O vacancy near the amorphous SiO<sub>2</sub>/amorphous InGaZnO<sub>4</sub> interface (model 2) (3.2 Å from interface 1 in a-InGaZnO<sub>4</sub>, coordinated by 2 Ga and 1 Zn) was studied in HISS (remark: one site in one model; a metastable level in HSE06; the glass itself may hold the carrier; not converged with the cell's size; the same calculation in HSE06 missed its lab check), where its thermodynamic transition level ε(+1/0) relative to the valence band maximum of amorphous InGaZnO<sub>4</sub> equals 2.64 eV. an O vacancy with added 2 H near the interface of amorphous Al2O3 on amorphous InGaZnO4 (2.5 Å into the amorphous InGaZnO4 from interface 2) was studied in HISS (remark: one site in one model; the glass itself may hold the carrier; the passivant doesn't stay bonded at the defect; includes a wider rearrangement of the stack; an unsure charge correction; the same calculation in HSE06 missed its lab check), where its thermodynamic transition level ε(+4/+2) relative to the valence band maximum of amorphous InGaZnO<sub>4</sub> equals 2.67 eV.